Calculated properties

HSE06 at r2SCAN's lattice gives a fluorine–nitrogen defect pair (FO–NO) in rutile SnO2 (charge 0, C2v symmetry, local vibrational mode: the 2nd highest of 3) (remark: its lab check passed, but had no case like this; may lie within the host's longitudinal optical band) a harmonic wavenumber of 798 cm-1.
PBEsol gives magnesium- and molybdenum-codoped wurtzite GaN, with 6.25% and 2.08% of cation sites occupied, respectively (cell relaxed to zero stress, single Ga44Mg3MoN48 SQS, all units switched together via the layered hexagonal phase) (remark: not checked against measurements) a switching barrier of 391.2 meV per formula unit, an energy of the reversed state relative to the start, with the dopants left in place of -3.2 meV per formula unit and a spontaneous polarization (half the charge switched along c) of 132.1 μC/cm².
r²SCAN predicts that KTaO3 (Pm-3m) (cubic perovskite phase, loaded in tension along [111] under uniaxial-stress conditions) (remark: run without spin, though a magnetic state lies lower at the highest stress; past the first instability in r2SCAN) has a true tensile stress (at 1% tensile strain) of 2.73 GPa, a true tensile stress (at 2.5% tensile strain) of 6.73 GPa, a true tensile stress (at 5% tensile strain) of 13.2 GPa, a true tensile stress (at 7.5% tensile strain) of 19.5 GPa, a true tensile stress (at 10% tensile strain) of 25.5 GPa and a true tensile stress (at 12.5% tensile strain) of 31.2 GPa.
HSE06 predicts that Ga on Si's site next to Mg on Si's site in 4H-SiC (P63mc) (4H polytype, charge 0, spin 3/2, on the hexagonal site of Si and the quasi-cubic site of Si, about Cs symmetry, nucleus: Si with 4 C at 1.86 to 1.88 Å, 3.89 Å from the atom with the most spin, mean of 2 alike) (remark: the isotropic part lacks core polarization) has an isotropic ²⁹Si hyperfine coupling a of 9.12 MHz and an axial ²⁹Si hyperfine coupling b (A∥ = a + 2b) of -0.37 MHz.
r²SCAN gives an α-In2Se3-type monolayer of Ga2SSe2 (S-Ga-Se-Ga-Se from the bottom) (E(AbCaB) − E(polar, fourfold metal below), AbCaB with sixfold metals and centred middle anion in the polar cell) (remark: not checked against measurements) an energy relative to the polar form of 452.76 meV per 5-atom cell.
rev-vdW-DF2 gives the reaction Co(iPr-amd)* + O* → Co* + CH3CH(CH3)NC(CH3)(O)NCH(CH3)CH3* on Co(0001) (iPr-amd: N,N'-diisopropylacetamidinate) (remark: this method missed its lab check; the path's real top is probably higher; only an estimate, as no saddle converged) an activation barrier from the separately adsorbed reactants of 2.01 eV.
harmonic transition-state theory on RPBE//rev-vdW-DF2 gives the decomposition of AlCl3* to AlCl2* + Cl* over Al/Co-terminated CoAl(110) in the presence of coadsorbed CO (6.6 nm⁻²) (simulation cell of 0.91 nm² in the surface plane) (remark: the saddle has no imaginary mode on a rigid slab; the layer rearranges into a higher form than its reference, and a lower one may exist; may be too fast, as any rise to the separated fragments isn't counted) a log10 of the reaction probability per collision from the gas (300 °C, if the layer doesn't block it) of -18.9.
a mean-field microkinetic model on rev-vdW-DF2 (worse than guessing on published processes) predicts that thermal ALD of Mo on Mo(321) from Mo(CH2CHCH2)Cp(CO)2, then O2 (doses: 10 Pa for 2 s then 100 Pa for 10 s, with 5 s purges) (remark: this model missed its lab check; the growth of metal is probably false, as such processes give oxides; every site acts as a step edge in the model; the precursor already loosens a ligand as it lands; the model has no sink for the precursor's carbon, so any that stays limits growth; saturation is unsure, as dense layers rebuild the surface; self-limited growth, with solid MoO2 favoured) has a net Mo growth per cycle (200 °C) of 2.5 atoms/nm².
ωB97M-V/SMD//B3LYP-D4 with 12 explicit outer waters predicts that the [Ru(C10H13N2O8)(H2O)] species in an aqueous medium (octahedral, doublet, ligand bound by 2 amine N and 3 carboxyl O, protonated at carboxyl O; ligand, in any protonation state: ethylenediaminetetraacetate) has a total intrinsic atomic orbital charge on the outer waters of -0.10 e.
optB86b-vdW on r2SCAN geometries gives calcium diffusion via vacancies in RuTi (Pm-3m) (Ca substituting for Ru together with an Ru vacancy as the initial state, whose lowest-energy solute-vacancy complex places Ca on an Ti site) (remark: not checked against measurements; a structure wasn't relaxed in its final electronic state; may not be converged with the cell's size; the host rearranges differently round the pair and the lone vacancy) a solute-vacancy binding energy (positive if they attract) of 0.30 eV.
HSE06 gives silicon-site rhenium (ReSi) in α-quartz SiO2 (P3_221) (charge 0, spin 1/2, about C2 symmetry, nucleus: Re with 4 O at 1.86 to 1.89 Å, part of the defect and with the most spin) a net spin on the atom (in its Voronoi cell) of 0.735 electrons, a net s spin on the atom (in its PAW sphere) of 0.004 electrons, a net p spin on the atom (in its PAW sphere) of 0.003 electrons and a net d spin on the atom (in its PAW sphere) of 0.773 electrons.
RPBE on r2SCAN geometries gives silicon-site silver (AgSi) in IrSi (Pnma) (remark: not checked against measurements) a solution energy (against bulk Ag and bulk Si) of 3.42 eV.
PBEsol on HSE06 geometries predicts that a lanthanum–strontium defect pair (LaZr–SrHf) in HfZrO4 (Pc) (polar orthorhombic phase, Hf and Zr in alternate (001) planes, charge 0, spin 1/2, about C1 symmetry, nucleus: Sr with 8 O at 2.31 to 3.11 Å, part of the defect, 5.73 Å from the atom with the most spin) (remark: the defect's images may have set the spin's place; the isotropic part lacks core polarization) has an isotropic ⁸⁷Sr hyperfine coupling a of 0.11 MHz and an axial ⁸⁷Sr hyperfine coupling b (A∥ = a + 2b) of -0.04 MHz.
r2SCAN on HSE06 geometries gives gallium-site chromium (CrGa) in cubic GaAs (S = 3/2 center, net charge 0, symmetry ~C3v) a net spin on all the As atoms of -0.52 electrons, a net spin on all the Cr atoms of 3.42 electrons and a net spin on all the Ga atoms of 0.10 electrons.
PBEsol ΔSCF on r2SCAN+rVV10 geometries gives a C atom (bonded to 3 H and C; one of 4 alike) of intact adsorbed Hf(NEtMe)4 on bare C54-TiSi2(001) (coverage 0.64 per nm²) (remark: its lab check passed, but had no case like this; the thin slab distorts; the surface is metastable, as it has a lower form; the hole is probably overscreened in this small cell) a core-level C 1s binding energy (from the Fermi level, calibrated to one measured line) of 285.51 eV.
r2SCAN+rVV10//rev-vdW-DF2 predicts that NiCp(NO) adsorbed on Ni/Si-terminated NiSi(111) precovered with 2.6 H per nm² (1.16 nm² cell) (remark: the same calculation in rev-vdW-DF2 missed its lab check on clean surfaces) has an adsorption energy (negative if bound) of -2.84 eV and a change in adsorption energy from the clean surface (positive if weaker) of 0.43 eV.